Crystal & Case & Functional & Remark & Result \\
\hline
gaseous GaCl2(OSiMe3) & name: dichloro(trimethylsiloxo)gallium & G0W0@ωB97X-D3(BJ)//ωB97X-D3(BJ) & not checked against measurements & BE of occupied level 20 (levels counted from the highest, degeneracies grouped) 30.3 eV \\
gaseous SnCl3(NEt2) & name: trichloro(diethylamido)tin & G0W0@ωB97X-D3(BJ)//ωB97X-D3(BJ) & not checked against measurements & BE of occupied level 20 (levels counted from the highest, degeneracies grouped) 25.5 eV; BE of occupied level 21 (levels counted from the highest, degeneracies grouped) 28.1 eV \\